With DFT-r2SCAN, we obtain for orthorhombic Yb4Ni2C5 (101) (No. 25) a surface formation energy of 1.3 J/m².
Calculations on Rb2HfF6 (P-3m1) with DFT-r2SCAN yield a single-particle level of the hole polaron measured from the VBM of 5.01 eV and a hole self-trapping energy of 1.93 eV.